MgZn3Al2 (space group C2/c) / r2SCAN / L*: 92 / color coordinate a*: 1 / color parameter b*: -4 / C* value in CIELAB color space: 4
hexagonal Sc3Ru3As2P (space group No. 189) / r2SCAN / L*: 74 / color coordinate a*: 0.00 / color parameter b*: -1 / C* value in CIELAB color space: 1
NiPdGe2 (space group P21/m) / r2SCAN / L*: 79 / color coordinate a*: 0.00 / color parameter b*: 2 / C* value in CIELAB color space: 2
tetragonal La2RuPN (space group No. 129) / r2SCAN / L*: 70 / color coordinate a*: -1 / color parameter b*: 4 / C* value in CIELAB color space: 4
rhombohedral La2Rh3Ir (space group No. 166) / r2SCAN / L*: 82 / color coordinate a*: 3 / color parameter b*: 8 / C* value in CIELAB color space: 9
tetragonal Hf2MnIr (space group No. 123) / r2SCAN / L*: 78 / color coordinate a*: 0.00 / color parameter b*: 0.00 / C* value in CIELAB color space: 1
cubic TmP (thulium phosphide) (space group No. 225) / r2SCAN / L*: 66 / color coordinate a*: 1 / color parameter b*: 2 / C* value in CIELAB color space: 3
tetragonal Ca2Pt3AuZn4 (space group No. 115) / r2SCAN / L*: 84 / color coordinate a*: -4 / color parameter b*: 6 / C* value in CIELAB color space: 7
rhombohedral Sr3Pt7Ag2 (space group No. 166) / r2SCAN / L*: 82 / color coordinate a*: 1 / color parameter b*: 6 / C* value in CIELAB color space: 6
triclinic BiPd2O4 (space group No. 2) / r2SCAN / L*: 64 / color coordinate a*: 0.00 / color parameter b*: 3 / C* value in CIELAB color space: 3
hexagonal LaIr3Ga2 (space group No. 191) / r2SCAN / L*: 82 / color coordinate a*: -2 / color parameter b*: 5 / C* value in CIELAB color space: 5
monoclinic Pd8Pt2In (space group No. 12) / r2SCAN / L*: 86 / color coordinate a*: 1 / color parameter b*: 4 / C* value in CIELAB color space: 4
trigonal AuNb2Se4 (space group No. 156) / r²SCAN+rVV10 / L*: 69 / color coordinate a*: -1 / color parameter b*: -5 / C* value in CIELAB color space: 5
monoclinic Y6Ge2Se3S (space group No. 12) / r2SCAN / L*: 63 / color coordinate a*: 0.00 / color parameter b*: 3 / C* value in CIELAB color space: 3
rhombohedral WAl5 (space group No. 167) / r2SCAN / L*: 78 / color coordinate a*: 2 / color parameter b*: 1 / C* value in CIELAB color space: 3
tetragonal Ti2Ni3Al (space group No. 123) / r2SCAN / L*: 71 / color coordinate a*: -6 / color parameter b*: -7 / C* value in CIELAB color space: 9
CoRuZnGe (space group F-43m) / r2SCAN / L*: 78 / color coordinate a*: 2 / color parameter b*: 7 / C* value in CIELAB color space: 7
L12 NbCo3 (space group Pm-3m) / r2SCAN / L*: 85 / color coordinate a*: 2 / color parameter b*: -2 / C* value in CIELAB color space: 3
tetragonal ScAu5Zn4 (space group No. 123) / r2SCAN / L*: 83 / color coordinate a*: 5 / color parameter b*: 4 / C* value in CIELAB color space: 6
cubic YMgPdCu (space group No. 216) / r2SCAN / L*: 81 / color coordinate a*: 6 / color parameter b*: 32 / C* value in CIELAB color space: 33
rhombohedral SrAu5 (space group No. 155) / r2SCAN / L*: 83 / color coordinate a*: -2 / color parameter b*: 15 / C* value in CIELAB color space: 15
tetragonal MnNiRh2 (space group No. 123) / r2SCAN / L*: 85 / color coordinate a*: 2 / color parameter b*: 0.00 / C* value in CIELAB color space: 2
BaPdAl (space group Pbcm) / r2SCAN / L*: 81 / color coordinate a*: -2 / color parameter b*: 9 / C* value in CIELAB color space: 9
cubic Ba2ThIrO6 (space group No. 225) / r2SCAN / L*: 46 / color coordinate a*: -3 / color parameter b*: -2 / C* value in CIELAB color space: 3
Hf4NbRu5 (space group P4/mmm) / r2SCAN / L*: 77 / color coordinate a*: 0.00 / color parameter b*: 2 / C* value in CIELAB color space: 2
hexagonal La2Ir7Al12 (space group No. 174) / r2SCAN / L*: 75 / color coordinate a*: 1 / color parameter b*: 3 / C* value in CIELAB color space: 3
tetragonal NbV2Ir3 (space group No. 123) / r2SCAN / L*: 82 / color coordinate a*: -1 / color parameter b*: -1 / C* value in CIELAB color space: 1
trigonal Cs3Cu2CdBr9 (space group No. 164) / r²SCAN+U+rVV10 / L*: 21 / color coordinate a*: 12 / color parameter b*: -23 / C* value in CIELAB color space: 26
cubic Ba2ScInO6 (space group No. 225) / r2SCAN / L*: 33 / color coordinate a*: 58 / color parameter b*: 26 / C* value in CIELAB color space: 63
tetragonal TiTaW6 (space group No. 123) / r2SCAN / L*: 79 / color coordinate a*: 2 / color parameter b*: 2 / C* value in CIELAB color space: 3
Pd3PtCu3 (space group R-3) / r2SCAN / L*: 84 / color coordinate a*: 1 / color parameter b*: 5 / C* value in CIELAB color space: 5
La6Sb2As3Se (space group C2/m) / r²SCAN+rVV10 / L*: 63 / color coordinate a*: 1 / color parameter b*: -3 / C* value in CIELAB color space: 3